{"compound": "the reaction Hf(NH)I2* → HfI2* + NH* on Hf/N-terminated HfN(100)", "method": "RPBE//rev-vdW-DF2", "remark": "the program warned about an electronic state", "activation energy from the adsorbed reactant [eV]": 2.19}
{"compound": "SiCl2I2(ads) → SiClI2(ads) + Cl(ads) on C54-TiSi2(131) (Si/Ti termination, a < b < c)", "method": "r2SCAN+rVV10//rev-vdW-DF2", "remark": "the same calculation in rev-vdW-DF2 missed its lab check; an adsorbate has partly split; it probably has a faster way to split", "activation energy from the adsorbed reactant [eV]": 0.03}
{"compound": "reaction Al(EtCp)* → Al* + (EtCp)* on Al/Ni-terminated NiAl(110)", "method": "rev-vdW-DF2", "remark": "this method missed its lab check", "activation energy from the adsorbed reactant [eV]": 1.77, "transition-state energy relative to the gas-phase reactant [eV]": -0.78}
{"compound": "reaction Ru(cymene)(chd)* → Ru(cyclo[C(CH(CH2)(CH3))CHCHC(CH3)CHCH])(chd)* + H* on Ru(10-15)", "system": "chd: 1,3-cyclohexadiene, cymene: p-cymene", "method": "optB88-vdW//rev-vdW-DF2", "remark": "the same calculation in rev-vdW-DF2 missed its lab check", "activation energy from the adsorbed reactant [eV]": 0.80, "transition-state energy relative to the gas-phase reactant [eV]": -4.71}
{"compound": "reaction Al(CH3CH(CH2)CH3)2(EtCp)* → Al(CH3CH(CH2)CH3)(EtCp)* + CH3CH(CH2)CH3* on Al-terminated RuAl(100)", "method": "RPBE//rev-vdW-DF2", "activation energy from the adsorbed reactant [eV]": 0.61, "transition-state energy relative to the gas-phase reactant [eV]": 0.69}
{"compound": "transfer of one hydrogen atom from adsorbed CH3NCH2 to the Mo/N-terminated β-Mo2N(001) surface to leave adsorbed CH3NCH", "method": "r2SCAN+rVV10//rev-vdW-DF2", "remark": "the same calculation in rev-vdW-DF2 missed its lab check", "activation energy from the adsorbed reactant [eV]": 0.39, "transition-state energy relative to the gas-phase reactant [eV]": -2.28}
{"compound": "H–P bond scission of PH* to H* + P* over the Si termination of Mo3Si(110)", "method": "RPBE//rev-vdW-DF2", "activation energy from the adsorbed reactant [eV]": 0.21}
{"compound": "Br loss from SiBrCl2* to give SiCl2* and Br* on the Si-terminated (210) facet of TiSi (axis convention b < c < a)", "method": "optB88-vdW//rev-vdW-DF2", "remark": "the same calculation in rev-vdW-DF2 missed its lab check", "activation energy from the adsorbed reactant [eV]": 0.06}